Computed values

We ran DFT-HSE06 on GaIr(BO$_3$)$_2$ (R$\bar{3}$) and found that its theoretical least direct gap is 4.43 eV and its theoretical band gap with spin-orbit coupling is 4.23 eV.

We ran DFT-HSE06 on GaP$_4$N$_7$ (C2/c) and found that its theoretical least direct gap is 4.59 eV and its theoretical band gap with spin-orbit coupling is 4.26 eV.